DFT results

We ran DFT-r2SCAN on Ca3GaAsO3 (space group P63/mmc) and found that its ρ_calc is 3.220 g/cc, its mean NN distance is 2.152 Å, its a-axis lattice constant is 5.629 Å, its lattice constant c is 11.76 Å and its ⟨d_NN⟩ (Ga site, 3-fold coordination) is 1.737 Å. When PbPd₂Mn (space group #225) ((001)-plane biaxial strain: +1.2%) is calculated with DFT-r2SCAN, the ρ_calc is 11.40 g/cc, the mean NN distance is 2.823 Å, the shortest Pd–neighbor distance in the first coordination shell is 2.823 Å, the longest Pd–neighbour distance in the first coordination sphere is 2.823 Å and the strain perpendicular to the (001) plane is -2.151 %. When ScLa₃O₆ (space group #148) is calculated with DFT-HSE06, the ρ_calc is 5.643 g/cc, the mean NN distance is 2.219 Å, the a-axis lattice constant is 9.971 Å, the lattice constant c is 11.44 Å and the average distance from La to its 6 nearest neighbors is 2.430 Å. We ran DFT-r2SCAN on NbTa2Ge2Si4 (space group C222) and found that its ρ_calc is 8.769 g/cc, its mean NN distance is 2.572 Å, its a-axis lattice constant is 4.839 Å, its lattice constant b is 8.410 Å, its lattice constant c is 6.630 Å and its ⟨d_NN⟩ (Nb site, 10-fold coordination) is 2.732 Å. We ran DFT-r2SCAN on In₃GaP₃Bi (space group #8) and found that its ρ_calc is 5.509 g/cc, its mean NN distance is 2.529 Å, its a-axis lattice constant is 14.04 Å, its lattice constant b is 4.219 Å, its lattice constant c is 7.394 Å and its lattice angle β of the conventional cell is 99.66 degrees. We ran DFT-r2SCAN on Ta₂ScLuO₈ (space group #3) and found that its ρ_calc is 8.102 g/cc, its mean NN distance is 1.966 Å, its a-axis lattice constant is 4.919 Å, its lattice constant b is 5.714 Å, its lattice constant c is 5.180 Å and its lattice angle β of the conventional cell is 92.49 degrees. When MoVZr (space group #74) is calculated with DFT-r2SCAN, the ρ_calc is 7.604 g/cc, the mean NN distance is 2.775 Å, the a-axis lattice constant is 5.221 Å, the lattice constant b is 5.358 Å, the lattice constant c is 7.435 Å and the ⟨d_NN⟩ (Mo site, 12-fold coordination) is 2.868 Å. We ran DFT-PBEsol on Ca₂PBr (space group #166) and found that its ρ_calc is 3.025 g/cc, its mean NN distance is 2.892 Å, its a-axis lattice constant is 4.179 Å, its lattice constant c is 20.80 Å and its ⟨d_NN⟩ (Br site, 6-fold coordination) is 3.160 Å. When LaTeBr (space group #129) is calculated with DFT-r2SCAN, the ρ_calc is 6.187 g/cc, the mean NN distance is 3.204 Å, the a-axis lattice constant is 4.688 Å, the lattice constant c is 8.462 Å and the ⟨d_NN⟩ (Br site, 8-fold coordination) is 3.245 Å. When Sn₃Si₅GeC₃ (space group #8) is calculated with DFT-r2SCAN, the ρ_calc is 4.585 g/cc, the mean NN distance is 2.102 Å, the a-axis lattice constant is 6.427 Å, the lattice constant b is 11.13 Å, the lattice constant c is 6.491 Å and the lattice angle β of the conventional cell is 109.3 degrees. When ordered Hf₀.₅Zr₀.₅PtSe₂Te₂ (space group #12) is calculated with rVV10, the ρ_calc is 7.869 g/cc, the mean NN distance is 2.745 Å, the a-axis lattice constant is 24.81 Å, the lattice constant b is 3.891 Å, the lattice constant c is 6.747 Å and the lattice angle β of the conventional cell is 105.7 degrees. When AlZn₂Au₃ (space group #65) is calculated with DFT-r2SCAN, the ρ_calc is 13.16 g/cc and the mean NN distance is 2.711 Å. When Zn₂CaGeSi (space group #119) is calculated with DFT-r2SCAN, the ρ_calc is 4.835 g/cc, the mean NN distance is 2.623 Å, the a-axis lattice constant is 4.154 Å, the lattice constant c is 10.81 Å and the ⟨d_NN⟩ (Ge site, 8-fold coordination) is 2.749 Å. We ran DFT-r2SCAN on ordered Hf₀.₅Ti₀.₅Mo (space group #123) and found that its ρ_calc is 10.22 g/cc, its mean NN distance is 2.772 Å, its a-axis lattice constant is 3.256 Å, its lattice constant c is 6.407 Å and its ⟨d_NN⟩ (Ti site, 8-fold coordination) is 2.738 Å. We ran DFT-r2SCAN on PbSr₂ (space group #225) and found that its ρ_calc is 4.848 g/cc, its mean NN distance is 3.491 Å, its a-axis lattice constant is 8.062 Å and its ⟨d_NN⟩ (Pb site, 8-fold coordination) is 3.491 Å. We ran DFT-r2SCAN on GaAgNiLa (space group #160) and found that its ρ_calc is 7.593 g/cc, its mean NN distance is 2.682 Å, its a-axis lattice constant is 4.352 Å, its lattice constant c is 15.01 Å and its ⟨d_NN⟩ (Ag site, 10-fold coordination) is 2.889 Å.